DFT results

crystal  case  functional  remark  net s spin on the atom (in its PAW sphere) [electrons]  net p spin on the atom (in its PAW sphere) [electrons]
InGaZnO4 in the amorphous phase  O atom (neighbours Ga at 1.88 Å (which has 4 O), Ga at 1.96 Å (4 O), In at 2.16 Å (6 O), In at 2.44 Å (4 O); 4.36 Å from the defect) at an O vacancy holding one H (charge 0; as H on metal; the missing O was bonded to 1 Ga and 2 Zn; nearest metals Ga at 1.7 Å, Zn at 2.1 Å, In at 2.6 Å, Zn at 3.0 Å and Zn at 3.4 Å)  r2SCAN  a learned potential made the glass; this form is never the stable one in HSE06  0.009  0.052